{"compound": "loss of one H atom from adsorbed CH₂C(CH)N to the Mo(111) surface, leaving CHC(CH)N* and H*", "method": "optB88-vdW//rev-vdW-DF2", "remark": "not checked against measurements", "reaction energy at infinite separation of the adsorbed species [eV]": -0.17}
{"compound": "surface reaction C₂H₅_ads → CH₃_ads + CH₂_ads on Mo₅Si₃(110), Si termination", "method": "rev-vdW-DF2", "remark": "not checked against measurements", "reaction energy at infinite separation of the adsorbed species [eV]": -0.01}
{"compound": "adsorbate-free Ge(100) with p(2×2) dimer buckling", "system": "reaction SiH3Cl → SiH3* + Cl*, 1.28 nm² periodic slab model", "method": "HSE06-D3(BJ)//r2SCAN+rVV10", "remark": "not checked against measurements", "E(adsorbed products) − E(separated reactants) [eV]": -1.44}
{"compound": "clean TiN(100)", "system": "reaction [Cl]* + Ru(EtCp)2 → EtCp* + [Cl]Ru(EtCp) (Ru(EtCp)2 = bis(ethylcyclopentadienyl)ruthenium) at a full inhibitor layer of chlorotrimethylsilane (bound by SiMe3Cl → SiC3H9* + Cl*; 2.2 per nm²), less one molecule per cell,, 1.78 nm² periodic slab model", "method": "rev-vdW-DF2//r2SCAN+rVV10", "remark": "not checked against measurements", "ΔE_r for non-interacting reactants going to non-interacting products [eV]": 2.07}